DFT results

1. Nb4TaN5 [Amm2]: PET-MAD-S 1.6 (machine-learned potential) heat of formation -1.37 eV atom⁻¹
2. ordered In0.25Ga0.75Te0.5Se0.25S0.25 [Cm]: rev-vdW-DF2 heat of formation -0.39 eV atom⁻¹
3. Mg2Zn4SSe5 [P3m1]: r²SCAN+rVV10 heat of formation -1.04 eV atom⁻¹
4. TiSi3O8 [P3m1]: r²SCAN (remark: doubtful: it includes the strain energy of another functional's geometry) heat of formation -3.05 eV atom⁻¹